First-principles data

gaseous W(C2Me2)(CO)5, name: (2-butyne)pentacarbonyltungsten | G0W0@ωB97X-D3(BJ)//ωB97X-D3(BJ) (remark: not checked against measurements) | electron binding energy of occupied level 1, numbered downward from the highest with degenerate levels taken together: 7.1 eV | electron binding energy of occupied level 2, numbered downward from the highest with degenerate levels taken together: 8.0 eV | electron binding energy of occupied level 3, numbered downward from the highest with degenerate levels taken together: 10.4 eV | electron binding energy of occupied level 4, numbered downward from the highest with degenerate levels taken together: 10.6 eV | electron binding energy of occupied level 5, numbered downward from the highest with degenerate levels taken together: 13.8 eV | electron binding energy of occupied level 6, numbered downward from the highest with degenerate levels taken together: 14.3 eV
reaction Cu(P(CH3)3)(acac)* → Cu(P(CH3)3)* + acac* on Al-terminated θ-CuAl2(001) precovered with 8.2 O per nm², 1.83 nm² cell, acac: acetylacetonate | harmonic transition-state theory on rev-vdW-DF2 (remark: this method missed its lab check on clean surfaces' barriers; the surface itself rearranges; the layer rearranges into a lower form than its reference; it may split as it lands; the layer has a lower arrangement that the search missed; the saddle has no imaginary mode on a rigid slab; counts from the reactant's rearranged layer; the search may have missed a lower arrangement of the layer; the saddle is mainly another motion than the bond's breaking) | log10 kf(200 °C) in s⁻¹: 11.4 | log10 kf(300 °C) in s⁻¹: 11.6 | log10 kf(400 °C) in s⁻¹: 11.7
amorphous 1:3:6 indium-gallium-zinc oxide, O atom (bonded to 4 Zn; to 1 In and 3 Zn without the defect; 3.14 Å from the defect) at interstitial H (charge -1; as a hydroxyl; nearest metals Ga at 2.5 Å, Zn at 2.7 Å, Ga at 2.8 Å, Zn at 2.9 Å and In at 2.9 Å) | LAK on r2SCAN geometries (remark: such values missed their lab check; a learned potential made the glass; metals trap two of the electrons, and in HSE06 such forms are almost never as stable as charge +1; includes a lasting rearrangement of the glass; the sign means little, as η is near 1) | ¹⁷O quadrupole coupling constant (C_Q): -1.74 MHz
slab model of the orthorhombic Pca21 Hf0.5Zr0.5O2 (101) surface (free-standing, 8 cation layers), c-axis polarization, plane-by-plane Hf/Zr alternation, 1×2 surface supercell, 1 extra O²⁻ on the positive surface and as many missing from the negative surface per 74 Å² | r2SCAN+rVV10 (remark: not checked against measurements) | cation layer 1–2 spacing change vs. bulk (layer 1 at the positive polar face): -19.7 % | cation layer 2–3 spacing change vs. bulk (layer 1 at the positive polar face): 8.8 % | cation layer 3–4 spacing change vs. bulk (layer 1 at the positive polar face): -1.5 % | cation layer 4–5 spacing change vs. bulk (layer 1 at the positive polar face): 0.2 % | cation layer 5–6 spacing change vs. bulk (layer 1 at the positive polar face): -0.6 % | cation layer 6–7 spacing change vs. bulk (layer 1 at the positive polar face): 3.7 %
W vacancy near the amorphous HfO2/monolayer WS2 interface, 3.1 Å into monolayer WS2 from interface 2, site bonded to 6 S | HSE06+D3(BJ) (remark: one site in one model) | integrated spin density in charge state +2: 0.00 Bohr magnetons | shortest S-S distance across the vacancy in charge state +2: 2.91 angstrom
Q³ α-cristobalite SiO2(101) surface (4.9 SiOH nm⁻²), band of the O-H stretch of hydrogen-bonded OH bonded to Si (the lower in wavenumber of 2 such; one mode per cell) at the reacting site after the step Ge-O-H* + Hf(NMe2)4 → Ge-O-Hf(NMe2)3* + HNMe2 (earlier: GeCl4 binds at O-H and loses Cl as HCl, then H2O replaces the grafted group's Cl with OH, releasing HCl (three times)), 1.6 nm² supercell | r2SCAN+rVV10 (remark: the product may have lower forms) | mean internuclear distance r of the bonds taking part in the stretch: 0.993 angstrom | Cartesian interatomic force constant along the bond: 35.4 eV/Å² | H···O hydrogen-bond length: 1.70 angstrom
single Mo atom adsorbed on the Pt(111) surface at 1/4 ML Cl coverage | r2SCAN+rVV10 (remark: not checked against measurements; it has partly or wholly broken a bond of the surface; the program warned about an electronic state; the slab's magnetism may be an artefact; the clean slab's structure differs between functionals; the added element's arrangement is assumed) | hopping diffusion barrier E_hop along the lowest-barrier direction: 0.431 eV
alpha-Al2O3 (R-3c), Ca on Al's site next to a vacancy of Al, charge -3, spin 1/2, about C1 symmetry, nucleus: Al with 6 O at 1.83 to 1.97 Å, part of the defect, 3.7 Å from the atom with the most spin | DD-PBE0 on HSE06 geometries | ²⁷Al quadrupolar coupling constant: -6.91 MHz | atomic spin population (Voronoi partitioning): 0.000 electrons
amorphous indium zinc oxide with an atomic In:Zn ratio of 1:3, O atom (neighbours Zn at 1.90 Å (which has 4 O), Zn at 1.94 Å (4 O), In at 2.11 Å (5 O), Zn at 2.44 Å (5 O)), quenched, defect-free, sample ID 7, 1 eV broadening applied, energy calibrant: measured ZnO peak | LAK with a full core hole on r2SCAN geometries (remark: such values missed their lab check; a learned potential made the glass) | onset energy of the oxygen K-edge NEXAFS spectrum at the 0.25 Mb level: 531.66 eV | center of mass of the O K-edge XAS spectrum between 528 and 548 eV: 538.29 eV | E_peak (O K-edge XAS, peak 1 of 3): 533.2 eV | photon energy of O K-edge absorption peak 2 of 3: 536.2 eV | O K-edge XAS peak energy E_peak (3rd of 3): 542.7 eV
beta-Si3N4 (P63/m), Pt_Si defect, charge -2, atom: N with 2 Si at 1.67 to 1.69 Å and 1 Pt at 2.01 Å, 2.0 Å from the defect | r2SCAN meta-GGA (remark: the ground state's spin is unsure) | ground-state partial charge on nitrogen from Bader analysis: -1.90 e | defect-induced change in the Bader charge on nitrogen: 0.41 e
HfAu3 (Pmmn), axes labelled so that a is shorter than b | LAK (remark: not checked against measurements) | resistivity–mean free path product for transport along a, constant-λ approximation: 16.0 ×10⁻¹⁶ Ω m² | ρ₀λ product along b (constant mean free path approximation): 9.47 ×10⁻¹⁶ Ω m² | ρ₀λ product along c (constant mean free path approximation): 21.9 ×10⁻¹⁶ Ω m² | (ρ₀λ)_avg, average over transport directions, constant mean free path: 14.0 ×10⁻¹⁶ Ω m²
amorphous 1:3:2 indium-gallium-zinc oxide, O atom (bonded to 1 In and 3 Zn; 2.70 Å from the defect) at an O vacancy with one H 3.6 Å away (charge -1; as H on metal; the missing O was bonded to 1 Ga and 3 Zn; the metals nearest to the vacant site are Zn at 1.2 Å, Ga at 1.6 Å, Zn at 2.4 Å, Ga at 3.0 Å and Ga at 3.5 Å) | r2SCAN meta-GGA (remark: not checked against measurements; a learned potential made the glass; metals trap two of the electrons, and in HSE06 such forms are almost never as stable as charge +1; without the cell's charged background, about 0.2 eV higher per unit of positive charge; with the core hole its sign may differ) | initial-state O 1s core-level shift (CLS) from the mean O binding energy in the defect-free film: -0.32 eV | change in the atom's initial-state O 1s binding energy on introducing the defect: -0.19 eV
gas-phase reaction of HfF4 with CH3CH(CH3)OH to form Hf(CH3CH(CH3)O)F3 by proton transfer and HF elimination | ωB97X-D3(BJ) | activation entropy ΔS‡ at 298 K and 1 bar for the singlet pathway from isolated reactants: -169.6 J/(mol K) | ZPE(TS) − ΣZPE(isolated reactants) for the singlet path: -1.7 kJ/mol
gaseous SnEt2Cl2, name: dichlorodiethyltin | binary-encounter-Bethe (BEB) theory on G0W0 levels//ωB97X-D3(BJ) (remark: this method missed its lab check) | total electron ionization (EI) cross-section maximum: 22.9 Å²
the Mo adatom on Si-terminated C11b MoSi2(001), ideal cut, lowest-energy termination | RPBE (remark: the same calculation in r2SCAN missed its lab check on pure metals' adatoms; its lowest form is Mo on Si's site plus Si adatom; this ideal face wouldn't be stable in equilibrium) | migration energy: 1.00 eV | migration barrier counted from the lowest metastable state on its path: 0.49 eV | saddle-point energy relative to the unreconstructed defect: 0.40 eV
wurtzite AlN (P63mc), Ca on Al's site, charge +1, spin 1, about Cs symmetry, nucleus: N with 4 Al at 1.85 to 1.90 Å, 2.82 Å from the atom with the most spin, mean of 2 alike | HSE06 hybrid DFT | p contribution to the site's PAW-sphere spin magnetisation: 0.043 electrons
Si, Co_i-Zn_Si pair, total magnetization (μB): 1 for q = 0, 2 for q = -1 | HSE06 hybrid DFT (remark: the spin is unsure; such values missed their lab check) | PL band width W(0 K) for electron capture by the 0 state: 0.13 eV
baddeleyite-type HfO2, Sn_Hf-Ba_Hf pair, charge -1, spin 1/2, about C1 symmetry, nucleus: Hf with 7 O at 1.98 to 2.34 Å, 2.23 Å from the atom with the most spin | DD-PBE0 on HSE06 geometries (remark: the isotropic part lacks core polarization) | Hf-177 isotropic HFCC: -19.9 MHz | dipolar ¹⁷⁷Hf hyperfine coupling constant T (A∥ = a_iso + 2T): -0.62 MHz
alpha-quartz GeO2, Ar_i defect, at the global minimum of its migration energy profile | r2SCAN meta-GGA (remark: not checked against measurements) | lowest principal elastic dipole moment at charge 0 (positive sign: defect expands the lattice): 5.0 eV | intermediate eigenvalue of the elastic dipole tensor in charge state 0 (positive for lattice expansion): 6.6 eV | largest principal value of the elastic dipole tensor in charge state 0 (positive for lattice expansion): 15.6 eV
(Mg, Mo)-codoped AlN in the rocksalt structure (37.5% and 12.5% of cation sites, respectively), zero stress, one Al24Mg18Mo6N48 special quasirandom structure (SQS) | r2SCAN meta-GGA (remark: not checked against measurements) | unit-cell dimension a: 4.202 angstrom
cubic diamond (C), O_C defect, total magnetization (μB): 1 for q = +1, 0 for q = 0 | r2SCAN meta-GGA (remark: the spin is unsure; may be a broken-symmetry spin state) | mass-weighted displacement ΔQ between charge states +1 and 0: 1.51 amu^½ Å | maximum atomic displacement between charge states +1 and 0: 0.27 angstrom
InGaZnO4 (P2/m), W_In defect, Ga and Zn ordered in rows, charge +1, spin 1, on the In site with 6 O at a mean 2.19 Å, about C2h symmetry, nucleus: O with 1 W at 2.02 Å, 1 Zn at 2.04 Å and 2 In at 2.19 to 2.25 Å, 2.02 Å from the atom with the most spin, mean of 4 alike | r2SCAN on HSE06 geometries (remark: sensitive to the k-mesh) | ¹⁷O NQCC: 0.59 MHz | atomic spin population (Voronoi partitioning): 0.048 electrons
protonolysis reaction MoO(CH3O)2Cl2(g) + CH3OH(g) → MoO(CH3O)3Cl(g) + HCl(g) | ωB97M-V//ωB97X-D3(BJ) (remark: this method missed its lab check on activation energies; the saddle lies below the separated products) | Δ‡H at 298 K (singlet PES, referenced to separated reactants): -4.1 kJ/mol
H2O* on O-precovered Ir(211), 9.1 O nm⁻², 1.09 nm² surface supercell | RPBE//rev-vdW-DF2 (remark: the same calculation in rev-vdW-DF2 missed its lab check on clean surfaces; the layer has a lower arrangement that the search missed; the search may have missed a lower arrangement of the layer) | adsorption energy E_ads (negative = bound): -0.30 eV | ΔE_ads relative to the clean surface (positive = weaker adsorption): -0.01 eV